Calculated properties

| Crystal | Symmetry | Case | Theory | Result |
|---|---|---|---|---|
| SrMg3Cu | #11 | - | PBEsol | lowest optical-branch frequency at the BZ center (negative for an imaginary mode) 46.08 cm-1 |
| NaIBr3 | P-1 | (001) surface, 16.1 Å film | TM | ionisation energy 6.62 eV |
| Ag2CuSbS4 | #121 | phosphorus at the sulfur position, 1 of 16 replaced | r2SCAN | lattice constant a 5.435 Å; length of lattice vector c 12.08 Å; average nearest-neighbor distance at the 4-coordinate dopant site 2.375 Å; change in average atomic volume -0.370 % |
| MgPd2Cu | I4/mmm | Pt substituting for Pd (site 1 of 2), 1 in 16 | PET-MAD-S 1.6 (machine-learned potential) | substitution energy E_sub -0.22 eV |